With rev-vdW-DF2, we obtain for CCCH2CH2CH(C)O adsorbed on the Ir(100) surface a net Bader charge on the adsorbate of -1.09 e, a work function change on adsorption (one adsorbate per 1.19 nm²) of -0.68 eV and a highest harmonic wavenumber of the adsorbate of 2993 cm-1.
Calculations on TaCl4 adsorbed on Al-terminated Al3Ta(110) precovered with 4.3 I per nm² (1.4 nm² cell) with rev-vdW-DF2 (remark: the layer rearranges into a higher form than its reference, and a lower one may exist; an adsorbed state may be short-lived) yield a net Bader charge on the adsorbate of -1.35 e, a work function change on adsorption of -0.03 eV and a highest harmonic wavenumber of the adsorbate of 336 cm-1.